formula & system & method & remark & core-level Ge 3d5/2 binding energy (from the vacuum level of the adsorbate-free surface, calibrated to one measured line) [eV] & core-level Ge 3d5/2 binding-energy shift (relative to the substrate's own line) [eV] & initial-state part of the Ge 3d5/2 shift (relative to the substrate's own line) [eV] & final-state (screening) part of the Ge 3d5/2 shift (relative to the substrate's own line) [eV] \\
\hline
bare Ge(100) in the p(2×2) buckled-dimer reconstruction & surface Ge atom (bonded to 3 Ge, and to C of the adsorbate; 0.5 Å below the adsorbate-free surface's top heavy atom; one of 2 alike) beside intact adsorbed thiophene, coverage 0.78 per nm² & r2SCAN ΔSCF on r2SCAN+rVV10 geometries & its lab check passed, but had no case like this; a 3p hole stands in for the 3d one & 33.70 & -0.10 & -0.19 & 0.09 \\